Simulation summary

ordered Hf0.5Zr0.5O2 (space group Cmmm), substitutional F impurity at the O site (F_O), occupying the 4g lattice site, which has 1 hafnium and 2 zirconium nearest neighbours at 2.10 Å on average; hybrid DFT (HSE06); minimum F–Hf interatomic distance in charge state 0: 2.21 angstrom; F off-site displacement, q = 0: 0.05 angstrom; minimum F–Hf interatomic distance in charge state -1: 2.17 angstrom; F off-site displacement, q = -1: 0.47 angstrom
ferroelectric orthorhombic HfO2, F interstitial (F_i); hybrid DFT (HSE06); minimum F–Hf interatomic distance in charge state +1: 2.05 angstrom; minimum F–Hf interatomic distance in charge state -1: 2.16 angstrom